First-principles data

BaAgAlF6 (P312, #149); HSE06; high-frequency dielectric constant: 2.10; refractive index: 1.45; refractive index anisotropy (Δn): 0.024; R (below Eg): 0.033; electronic polarisability: 9.34 Å³ per formula unit
K4BeP2 (R-3m, #166), positive charge carriers (holes); r2SCAN with spin–orbit coupling; Seebeck coefficient (1e+18 cm⁻³ doping, 300 K): 776 μV K⁻¹; Seebeck coefficient (1e+19 cm⁻³ doping, 300 K): 578 μV K⁻¹; Seebeck coefficient (1e+20 cm⁻³ doping, 300 K): 380 μV K⁻¹; Seebeck coefficient (1e+21 cm⁻³ doping, 300 K): 180 μV K⁻¹